Computed values

NaMo2O4 [Pnma]; r²SCAN+rVV10; heat of formation -2.03 eV atom⁻¹
Ti2VSi [Fm-3m]; DFT-PBE; heat of formation -0.36 eV atom⁻¹
K2Li3FeO4 [P2_1/c]; DFT-r2SCAN; heat of formation -1.84 eV atom⁻¹
CdHfO3 [R3c]; DFT-HSE06; heat of formation -2.59 eV atom⁻¹